Computed values

compound	space group	case	method	result
tetragonal SiSe2 (silicon diselenide)	P-4m2	sheet, 2 layers	SCAN+rVV10	ionization potential 5.10 eV
InAl2BAs4	R3m	neutral As-on-Al antisite (site 2 of 2), 32-atom cell	DFT-PBEsol	net spin moment of the cell 0.053 μB; largest spin moment on one atom 0.007 μB